crystal  case  theory  remark  W 4f7/2 core-level binding energy (CLBE, Fermi-level reference, aligned to one measured peak) [eV]  W 4f7/2 CLS relative to the substrate component [eV]
clean (110) surface of tungsten  surface W atom (bonded to 10 W, and to 2 C and Ni of the adsorbate; level with the adsorbate-free surface's top heavy atom) beside the adsorbed product of the step Ni(CO)4 → Ni(CO)3* + CO*, adsorbed at an areal density of 0.88/nm²  RPBE ΔSCF on r²SCAN+rVV10 geometries  its lab check passed, but had no case like this; the product may have lower forms  31.14  -0.26